## InGaZnO4 [P2/m], Zn-site Al, Ga and Zn ordered in rows, charge +1, atom: O with 2 Ga at 1.91 Å, 1 Zn at 2.02 Å and 1 Al at 2.24 Å, 2.2 Å from the defect
PBEsol ΔSCF on r²SCAN geometries results
remark: such values missed their lab check
O 1s core-level shift relative to the same site in the perfect crystal: 0.76 eV
O 1s core-level shift with respect to the site-averaged pristine bulk value: 1.03 eV

## OH-terminated α-cristobalite SiO2(101) bearing 4.9 single Si–OH groups per square nanometer, O atom (in Cl3HHfLaO2; bonded to H and La; accepting an H bond from O) of the adsorbed product of the step La-O-H* + HfCl4 → La-O-HfCl3* + HCl (earlier: LaCp3 binds at O-H and loses Cp as CpH, then H2O replaces the grafted group's Cp with OH, releasing CpH (twice)), surface coverage 0.61 nm⁻²
r²SCAN ΔSCF on r²SCAN+rVV10 geometries results
remark: not checked against measurements; the product may have lower forms
E_B(O 1s) − E_B(O 1s of O bonded to 2 H in gas-phase H2O): -3.52 eV
initial-state O 1s chemical shift referenced to O bonded to 2 H atoms in the free H2O molecule: -0.89 eV
final-state contribution to the O 1s core-level shift relative to O bonded to 2 H in gas-phase H2O: -2.63 eV